First-principles data

Formula	System	Method	Remark	Position of the 0/-1 charge transition level relative to the valence-band maximum of 4H-SiC [eV]	Thermodynamic charge-transition level ε(0/-1) below the conduction-band minimum of 4H-SiC [eV]	(0/-1) charge transition level above the a-SiO2 VBM [eV]	E_CBM(a-SiO2) − ε(0/-1) [eV]
C at an interstitial site near the interface between (11-20)-oriented 4H-SiC and its SiO2 overlayer	2.2 Å from interface 1 in the amorphous SiO2 layer, with 1 O and 1 Si nearest neighbors at charge +2 versus 1 O and 2 Si at charge -2	DFT-HSE06	one site in one model; one charge is only metastable; includes a wider rearrangement of the stack; this method missed its lab check	3.55	-0.41	5.91	1.57